Simulation summary

At the DFT (PBEsol) level, a (110) film of CdSe (about 8 Å thick, with S for the outermost Se) shows a mean distance to the nearest neighbour of 2.572 Å, a height between the outermost atoms of 5.929 Å and a distance from a replaced site to the nearest atom of the rest of the film of 2.528 Å.
At the PBE+D3(BJ) level, an atomically thin sheet of monoclinic PtPdS4 in P2/m (thickness of 2 layers) shows a mean distance to the nearest neighbour of 2.383 Å, a height between the outermost atoms of 7.184 Å and a mean spacing of the layers of 4.705 Å.